Simulation summary

Calculations on Mo2Ta5 [C2/m] with TASK yield a density of states within about 0.2 eV of the Fermi level of 0.791 states/eV per atom.
Calculations on Br5Na3Tl2 [C2/m] with HSE06 hybrid DFT yield a theoretical widest gap near the Fermi level of 4.270 eV and a theoretical gap between filled and empty levels of 4.270 eV.